Calculated properties

tetragonal Rh3Zn2In (P4/mmm)
functional: PBEsol+SOC
density of states N(E) averaged over approximately EF ± 0.2 eV: 0.431 states/eV per atom

CaZnTe2 (P-31m)
functional: TM
atomic volume: 27.6 A^3/atom